DFT results

At the LDA (VWN) level, SnCuPd2 in Pmmn shows a density of states within about 0.4 eV of the Fermi energy of 0.387 states/eV per atom.